Simulation summary

Compound, Symmetry, Case, Functional, Result
Al2ZnW, No. 119, -, r²SCAN, density of states within about 0.2 eV of the Fermi level 0.125 states/eV per atom
GaCuMg4, No. 97, pressurized to 4 GPa, HSE06, calculated band gap 0.00 eV